{"formula": "monoclinic CuNi2Cl7", "sg": "#13", "xc": "r²SCAN", "largest atomic magnetic moment [μB]": 1.59, "magnetization [T]": 0.09, "magnetic energy difference ΔE = E_other − EFM (lowest-energy other order) [meV per magnetic atom]": -4}
{"formula": "hexagonal EuBe3O4", "sg": "#190", "xc": "PBE", "largest atomic magnetic moment [μB]": 6.72, "magnetization [T]": 0.99, "magnetic energy difference ΔE = E_other − EFM (lowest-energy other order) [meV per magnetic atom]": 2}
{"formula": "monoclinic Rb2LiFe2S4", "sg": "#12", "xc": "r²SCAN", "largest atomic magnetic moment [μB]": 3.40, "magnetization [T]": 0.00, "magnetic energy difference ΔE = E_other − EFM (lowest-energy other order) [meV per magnetic atom]": -170}
{"formula": "rhombohedral AgCuF6", "sg": "#148", "xc": "HSE06+D3", "largest atomic magnetic moment [μB]": 1.25, "magnetization [T]": 0.00}
{"formula": "orthorhombic LiFeN", "sg": "#31", "xc": "r²SCAN", "largest atomic magnetic moment [μB]": 2.71, "magnetization [T]": 0.00, "magnetic energy difference ΔE = E_other − EFM (lowest-energy other order) [meV per magnetic atom]": -386}
{"formula": "triclinic Fe(OH)Cl2·H2O", "sg": "#1", "xc": "r²SCAN", "largest atomic magnetic moment [μB]": 3.74, "magnetization [T]": 0.00, "magnetic energy difference ΔE = E_other − EFM (lowest-energy other order) [meV per magnetic atom]": -114}
{"formula": "orthorhombic CdMn3S4", "sg": "#31", "xc": "r²SCAN+rVV10", "remark": "the magnetic order is undecided", "largest atomic magnetic moment [μB]": 4.18, "magnetization [T]": 0.00, "magnetic energy difference ΔE = E_other − EFM (lowest-energy other order) [meV per magnetic atom]": -131}
{"formula": "silver hollandite (AgMn4O8)", "xc": "r²SCAN", "largest atomic magnetic moment [μB]": 2.40, "magnetization [T]": 0.00, "absolute value of the spin polarization at EF [%]": 0.0, "magnetic energy difference ΔE = E_other − EFM (lowest-energy other order) [meV per magnetic atom]": -14.5}
{"formula": "tetragonal MnCo2CuC", "sg": "#123", "xc": "r²SCAN", "largest atomic magnetic moment [μB]": 4.03, "magnetization [T]": 1.50, "absolute value of the spin polarization at EF [%]": 38, "magnetic energy difference ΔE = E_other − EFM (lowest-energy other order) [meV per magnetic atom]": 50}
{"formula": "tetragonal Ba2Cu2MnO2Te2", "sg": "#139", "xc": "r²SCAN", "largest atomic magnetic moment [μB]": 4.07, "magnetization [T]": 0.00, "magnetic energy difference ΔE = E_other − EFM (lowest-energy other order) [meV per magnetic atom]": -42.5}
{"formula": "Cs2AgGdBr6", "sg": "Fm-3m", "xc": "r²SCAN", "remark": "the magnetic order is undecided", "largest atomic magnetic moment [μB]": 6.97, "magnetization [T]": 0.23, "magnetic energy difference ΔE = E_other − EFM (lowest-energy other order) [meV per magnetic atom]": 0.0}
{"formula": "orthorhombic Sr2CoO4", "sg": "#40", "xc": "r²SCAN", "largest atomic magnetic moment [μB]": 2.94, "magnetization [T]": 0.00, "magnetic energy difference ΔE = E_other − EFM (lowest-energy other order) [meV per magnetic atom]": -5}
{"formula": "rhombohedral LiLa2FeO6", "sg": "#148", "xc": "r²SCAN", "largest atomic magnetic moment [μB]": 2.37, "magnetization [T]": 0.00, "magnetic energy difference ΔE = E_other − EFM (lowest-energy other order) [meV per magnetic atom]": -12}
{"formula": "tetragonal KMnHCl2", "sg": "#123", "xc": "r²SCAN+rVV10", "largest atomic magnetic moment [μB]": 3.76, "magnetization [T]": 0.00, "magnetic energy difference ΔE = E_other − EFM (lowest-energy other order) [meV per magnetic atom]": -81.5}
{"formula": "KAu2CrF6", "sg": "P-31m", "xc": "r²SCAN+U", "largest atomic magnetic moment [μB]": 2.40, "magnetization [T]": 0.00, "magnetic energy difference ΔE = E_other − EFM (lowest-energy other order) [meV per magnetic atom]": -1}
{"formula": "tetragonal Sr2NiNbO6", "sg": "#140", "xc": "r²SCAN", "largest atomic magnetic moment [μB]": 1.35, "magnetization [T]": 0.00, "magnetic energy difference ΔE = E_other − EFM (lowest-energy other order) [meV per magnetic atom]": -26.4}
{"formula": "orthorhombic SrCu3O4", "sg": "#65", "xc": "r²SCAN+rVV10", "largest atomic magnetic moment [μB]": 0.57, "magnetization [T]": 0.00}
{"formula": "trigonal BiNiReO6", "sg": "#149", "xc": "r²SCAN+U", "largest atomic magnetic moment [μB]": 1.67, "magnetization [T]": 0.00, "magnetic energy difference ΔE = E_other − EFM (lowest-energy other order) [meV per magnetic atom]": -2}
{"formula": "rhombohedral Li4EuP2", "sg": "#166", "xc": "r²SCAN", "largest atomic magnetic moment [μB]": 6.84, "magnetization [T]": 0.68, "absolute value of the spin polarization at EF [%]": 100, "magnetic energy difference ΔE = E_other − EFM (lowest-energy other order) [meV per magnetic atom]": 5}
{"formula": "monoclinic Y2CuFeO6", "sg": "#14", "xc": "r²SCAN+U", "largest atomic magnetic moment [μB]": 3.80, "magnetization [T]": 0.32, "magnetic energy difference ΔE = E_other − EFM (lowest-energy other order) [meV per magnetic atom]": 43}
{"formula": "orthorhombic LiEu2NiN2", "sg": "#47", "xc": "r²SCAN", "largest atomic magnetic moment [μB]": 6.51, "magnetization [T]": 1.57, "absolute value of the spin polarization at EF [%]": 97}
{"formula": "monoclinic Ta2VS6", "sg": "#8", "xc": "r²SCAN+rVV10", "largest atomic magnetic moment [μB]": 1.42, "magnetization [T]": 0.00, "magnetic energy difference ΔE = E_other − EFM (lowest-energy other order) [meV per magnetic atom]": -36}
{"formula": "triclinic Li2Fe3O5", "sg": "#1", "xc": "PBE+U", "remark": "the magnetic order is undecided", "largest atomic magnetic moment [μB]": 3.89, "magnetization [T]": 0.00, "magnetic energy difference ΔE = E_other − EFM (lowest-energy other order) [meV per magnetic atom]": -43}
{"formula": "SrCaMn2O6", "sg": "I-42m", "xc": "r²SCAN+U", "largest atomic magnetic moment [μB]": 2.52, "magnetization [T]": 0.00, "magnetic energy difference ΔE = E_other − EFM (lowest-energy other order) [meV per magnetic atom]": -43}